Computed values

solid Hf(C17H29)(C7H7) (C17H29 has SMILES CC(C)(C)c1cc(C(C)(C)C)[c-](C(C)(C)C)c1, C7H7 has SMILES C1=CC=C[CH-]C=C1), molecular solid in P21/c, primitive cell of 4 formula units, assumed to pack like the corresponding zirconium compound by r²SCAN-D4//rev-vdW-DF2 (remark: the same calculation in rev-vdW-DF2 missed its lab check on differences between like compounds) → sublimation energy excluding zero-point and thermal contributions 113.0 kJ/mol, estimated sublimation enthalpy ΔH<sub>sub</sub> at 298 K (static ΔE<sub>sub</sub> − 2RT) 108.0 kJ/mol, ΔE<sub>disp</sub> (D4 part of the static sublimation energy) 81.2 kJ/mol
MgO, Zr-for-Mg substitution, charge +1, spin 1/2, about D4h symmetry, nucleus: O with 6 Mg at 2.07 to 2.11 Å, 4.71 Å from the atom with the most spin, mean of 8 alike by HSE06 → ¹⁷O principal hyperfine coupling constant (smallest in magnitude) -0.84 MHz, principal component of A(¹⁷O) with the second-largest magnitude -0.87 MHz, largest-magnitude principal value of the ¹⁷O hyperfine tensor -1.48 MHz, core-polarization contribution to the ¹⁷O isotropic hyperfine coupling constant 0.07 MHz
cubic Y<sub>2</sub>O<sub>3</sub> (Ia-3), complex formed by a Ca-for-Y substitution and a Zr-for-Y substitution, charge -1, spin 1/2, on the Y site with 6 O at a mean 2.28 Å and the Y site with 6 O at a mean 2.28 Å, about C1 symmetry, nucleus: Y with 6 O at 2.24 to 2.37 Å, 3.81 Å from the atom with the most spin by r²SCAN on HSE06 geometries (remark: hardly checked against measurements for such a metal; the orbital term is left out, and may be large; the isotropic part lacks core polarization) → isotropic part of the ⁸⁹Y hyperfine tensor -9.85 MHz, ⁸⁹Y uniaxial hyperfine constant (A∥ − a<sub>iso</sub>)/2 -2.45 MHz
β-Ga<sub>2</sub>O<sub>3</sub>, complex formed by a Ca-for-Ga substitution and H at an interstitial site, Ga sublattice position coordinated by 6 O atoms, mean separation 2.00 Å, total spin magnetization 1 μB (charge state +1), 0 μB (charge state 0) by r2SCAN (remark: one charge would lose its carrier to a band) → total mass-weighted distortion ΔQ (+1/0) 0.81 amu^½ Å, largest atom displacement on changing charge state, +1/0 0.04 angstrom
amorphous GeSe2, reaction Ge-Se + H2O → Ge-OH + H-Se of one molecule with one Ge-Se bond, at one 2.34 Å bond picked for a low transition state, with the attacked Ge bonded to 4 Se, and the leaving Se to 2 Ge at an angle of 103° to the bond by r²SCAN on r²SCAN+rVV10 geometries (remark: barely checked against measurements; a learned potential made the glass; probably about 0.2 eV too low, to judge by coupled cluster on molecules; the highest of 2 saddles) → energy of the activated complex relative to the free gas and the bare glass 0.53 eV, E<sub>act</sub> with respect to the molecule's most favorable state next to the bond 0.33 eV
bare (10-10) surface of AlN, band of the rock of CH3 bonded to N (mixed with the antisymmetric N-C stretch of CH3 bonded to N; the lower in wavenumber of 2 such; 12 modes per cell) at the reacting site after the step Hf(NMe2)4 → Hf(NMe2)3* + NMe2*, 0.9 nm² per periodic cell by HSE06-D3(BJ) (remark: the product may have lower forms) → intensity-weighted mean harmonic frequency 1141 cm⁻¹
additional tungsten atom in the amorphous Zr<sub>2</sub>Al<sub>2</sub>O<sub>7</sub> matrix, +3 charge state, Fermi level at the middle of the gap, averaged over supercells using the most stable site in each by DD-PBE0 on r²SCAN geometries (remark: not checked against measurements; a learned potential made the glass) → formation energy with μ_W set to the energy of an isolated W atom -6.07 eV
SiH2I adsorbed on Si-terminated PtSi(011) (axes b < a < c) precovered with 4.4 PF3 per nm², 1.58 nm² cell by rev-vdW-DF2 (remark: this method missed its lab check on clean surfaces; the surface itself rearranges; the layer rearranges into a higher form than its reference, and a lower one may exist; an adsorbed state may be short-lived; the layer has a lower arrangement that the search missed; the search may have missed a lower arrangement of the layer) → formation energy relative to SiH<sub>4</sub>(g), HI(g) and H<sub>2</sub>(g) -1.36 eV, adsorption energy difference from the bare surface (positive if weaker) 0.43 eV
orthorhombic HfO<sub>2</sub> (Pca2<sub>1</sub>), complex formed by a Si-for-Hf substitution and a native O interstitial, charge +1, spin 1/2, about C1 symmetry, nucleus: O with 1 Si at 1.89 Å and 2 Hf at 2.09 to 2.17 Å, 2.39 Å from the atom with the most spin by DD-PBE0 on HSE06 geometries (remark: the electron may be partly the host's own) → ¹⁷O hyperfine coupling (A<sub>xx</sub> + A<sub>yy</sub> + A<sub>zz</sub>)/3 -4.66 MHz, A<sub>dip</sub>(¹⁷O) (A∥ = A<sub>iso</sub> + 2A_dip) -8.19 MHz, ¹⁷O nuclear quadrupole coupling e²Qq/h -3.39 MHz, net spin within the atom's Voronoi cell 0.045 electrons
Ca-doped layered hexagonal ZnO (8.33% of cation sites, layers held flat), -2% biaxial strain relative to the wurtzite phase's (0001) plane, one Zn<sub>44</sub>Ca<sub>4</sub>O<sub>48</sub> SQS cell by HSE06 on r²SCAN+rVV10 geometries (remark: this method missed its lab check) → calculated band gap E<sub>g</sub> (counting any defect levels) 2.75 eV
orthorhombic Si<sub>2</sub>CN<sub>4</sub> (Aea2), Re-for-C substitution by r²SCAN with HSE06 band edges → no-phonon line energy for electron trapping by the defect in charge state 0 3.11 eV, E<sub>rel</sub> (e⁻ capture at q = 0) 0.85 eV, mean phonon energy of the q → q − 1 electron-capture transition with q = 0 92 meV, classical barrier for electron capture by multiphonon emission at a center of charge 0 1.50 eV, photoluminescence linewidth at room temperature for recombination of a conduction-band electron with the defect in charge state 0 0.68 eV
hydroxylated α-cristobalite SiO<sub>2</sub>(101) (single silanols, 4.9 OH/nm²), C atom (in C4H10GaO3; bonded to 2 H, C and Ga; one of 2 alike) of the adsorbed product of the step O-GaEt2* + O3 → O-GaEt(CH2CH2-OOOH)* (earlier: GaEt3 binds at O-H and loses Et as C2H6), surface coverage 0.61 nm⁻² by PBEsol ΔSCF on r²SCAN+rVV10 geometries (remark: its lab check passed, but had no case like this; the product may have lower forms) → BE(C 1s) relative to E<sub>vac</sub> of the surface prior to adsorption (single-line experimental calibration) 289.47 eV
clean GaN(10-10) slab, C atom (bonded to 3 H and Al; one of 2 alike) of intact adsorbed AlMe2(OiPr), surface coverage 1.01 nm⁻² by HSE06 ΔSCF on r²SCAN+rVV10 geometries (remark: its lab check passed, but had no case like this; at best metastable, as a reacted form is lower) → BE(C 1s) relative to E<sub>vac</sub> of the surface prior to adsorption (single-line experimental calibration) 287.78 eV
clean Ir(111), Ta atom (bonded to 4 N, and to Ir of the surface) of intact adsorbed Ta(NtBu)(NEt2)3, surface coverage 0.63 nm⁻² by PBEsol ΔSCF on r²SCAN+rVV10 geometries (remark: not checked against measurements; less sure for a transition metal in a compound) → core-level Ta 4f7/2 binding-energy shift (relative to Ta bonded to 4 N in gaseous Ta(NtBu)(NEt2)3, after adding the adsorbate-free surface's work function) 0.78 eV
tetragonal HfSiO<sub>4</sub> (I4<sub>1</sub>/amd), complex formed by a N-for-O substitution and a Si-on-Hf antisite, charge +3, atom: O with 1 N at 1.46 Å, 1 Si at 1.74 Å and 1 Hf at 2.28 Å, 1.5 Å from the defect by PBEsol ΔSCF on r²SCAN geometries (remark: such values missed their lab check) → O 1s binding energy shift with respect to the pristine bulk 3.22 eV
thermal ALD of ZrSi<sub>2</sub> on Si-terminated ZrSi<sub>2</sub>(021) (axes c < a < b) from ZrF<sub>4</sub>, then Si<sub>2</sub>H<sub>6</sub>, doses: 10 Pa for 2 s then 100 Pa for 10 s, with 5 s purges by a mean-field microkinetic model on rev-vdW-DF2 (worse than guessing on published processes) (remark: this model missed its lab check; some by-products' volatility is assumed; rests on which adsorbates are assumed to crowd each other) → low-temperature edge of the ALD window for temperatures scanned from 50 to 400 °C 325 °C, high-temperature end of the ALD window for a scan from 50 to 400 °C 400 °C